DFT results

Calculations on a hydroxyl's O at interstitial H (charge +1) in am-Ga2O3 with LAK with a full core hole on r2SCAN geometries (remark: such values missed their lab check; a learned potential made the glass; some sites include a lasting rearrangement of the glass) yield a centroid of the O K-edge absorption (over 528 to 548 eV, with 1 eV broadening, calibrated to ZnO's measured peak, highest of 16 sites) of 540.09 eV, a scatter (1σ) of the centroid of the O K-edge absorption (over 16 sites) of 0.23 eV, a shift of the onset of the O K-edge absorption (relative to the same atom without the defect, mean over 16 sites) of 1.68 eV, a shift of the onset of the O K-edge absorption (relative to the same atom without the defect, lowest of 16 sites) of 0.90 eV, a shift of the onset of the O K-edge absorption (relative to the same atom without the defect, highest of 16 sites) of 2.65 eV and a scatter (1σ) of the shift of the onset of the O K-edge absorption (over 16 sites) of 0.46 eV. With r2SCAN with a full core hole, we obtain for the O atom (of those within 4 Å) whose 1s level changes most at an O vacancy (charge +2) in amorphous InZnO_x (In/Zn = 1/1) (remark: such values missed their lab check; a learned potential made the glass; some sites aren't minima in HSE06; some sites include a lasting rearrangement of the glass) a centroid of the O K-edge absorption (over 528 to 548 eV, with 1 eV broadening, calibrated to ZnO's measured peak, mean over 16 sites) of 538.30 eV, a centroid of the O K-edge absorption (over 528 to 548 eV, with 1 eV broadening, calibrated to ZnO's measured peak, lowest of 16 sites) of 537.86 eV, a centroid of the O K-edge absorption (over 528 to 548 eV, with 1 eV broadening, calibrated to ZnO's measured peak, highest of 16 sites) of 538.61 eV, a scatter (1σ) of the centroid of the O K-edge absorption (over 16 sites) of 0.20 eV, a centroid of the O K-edge absorption (over 528 to 548 eV, with 1 eV broadening, calibrated to ZnO's measured peak, mean over the 6 sites where it's bonded to 2 In and 2 Zn) of 538.35 eV and a centroid of the O K-edge absorption (over 528 to 548 eV, with 1 eV broadening, calibrated to ZnO's measured peak, mean over the 4 sites where it's bonded to 3 In and 1 Zn) of 538.23 eV.